{"formula": "face-centered cubic potassium", "case": "neutral interstitial O, 27-atom cell, from the pure elements", "xc": "MACE-MPA-0 (machine-learned potential)", "formation enthalpy [eV]": -3.34}
{"formula": "rhombohedral MnBi2Te4", "sg": "R-3m", "case": "2D sheet, 2 layers", "xc": "DFT-LDA", "EA [eV]": 4.25}
{"formula": "HfTiS2Se2", "sg": "Cm", "xc": "PBE+D3(BJ)", "enthalpy of formation [eV per atom]": -1.37}
{"formula": "BaSr2Ti3O9", "sg": "P-3m1", "case": "neutral Ti vacancy (site 1 of 2), 30-atom cell", "xc": "r2SCAN meta-GGA", "net μ_spin per cell [Bohr magnetons]": 4, "highest spin moment of any atom [Bohr magnetons]": 0.891}
{"formula": "ordered PbSe0.75S0.25", "case": "2D sheet", "xc": "r2SCAN meta-GGA", "remark": "doubtful: the cell and its end members may not have kept one structure", "ΔE_mix vs. isostructural 2D PbSe and 2D PbS [meV atom⁻¹]": 7.376}
{"formula": "zinc-blende gallium arsenide (110) surface", "case": "8.1 Å film", "xc": "DFT (PBE)", "EA [eV]": 3.88, "measured": "electron affinity = 4.07 eV (single crystal, (110) face, photoelectric threshold minus gap)"}
{"formula": "YScAlN3", "sg": "P3m1", "case": "neutral Al-on-Y antisite, 24-atom cell", "xc": "DFT-LDA", "calculated max. energy gap near E_F [eV]": 0.581, "calculated electronic gap between occupied and empty levels [eV]": 0.581}
{"formula": "tetragonal HfNi2Si2", "sg": "I4/mmm", "case": "Co atom occupying a Ni lattice site, 1 in 10", "xc": "DFT (PBEsol)", "substitutional energy [eV]": 0.13}
{"formula": "zircon-type ZrSiO4 (110) surface", "case": "9.4 Å film", "xc": "DFT (PBE)", "ionization energy [eV]": 7.77}
{"formula": "1T-hafnium disulfide", "case": "2D sheet, 2 layers", "xc": "PBE+rVV10L", "EA [eV]": 5.15}
{"formula": "TiNbRu4Al2", "sg": "R-3m", "xc": "PET-OMat-S (machine-learned potential)", "G_Hill [GPa]": 96.78, "Hill-averaged Young's modulus [GPa]": 252.2, "C11 [GPa]": 341.8, "C12 [GPa]": 148.4, "C13 [GPa]": 148.9, "C33 [GPa]": 342.4}
{"formula": "orthorhombic CoCuAl2 (010) surface", "sg": "Cmmm", "case": "14.0 Å film", "xc": "MACE-MPA-0 (machine-learned potential)", "specific surface energy [J/m²]": 1.70}